Calculated properties

compound & case & theory & remark & height of the central anion above the average metal height at s = 0.34 Å [angstrom] & height of the central anion above the average metal height at s = 0.68 Å [angstrom] & height of the central anion above the average metal height at s = 1.02 Å [angstrom] & height of the central anion above the average metal height at s = 1.36 Å [angstrom] & height of the central anion above the average metal height at s = 1.69 Å [angstrom] & height of the central anion above the average metal height at s = 2.04 Å [angstrom] \\
\hline
an α-In2Se3-type monolayer of GaInSe2Te (Se-Ga-Te-In-Se from the bottom) & the polar form is the one with its fourfold metal below, uniform polarization reversal at fixed lattice, starting with the fourfold metal below and sixfold above, s is the path length over all atoms & r2SCAN+rVV10 & not checked against measurements; rough, as the gap is nearly or fully closed & 0.30 & 0.27 & 0.22 & 0.15 & 0.07 & -0.02 \\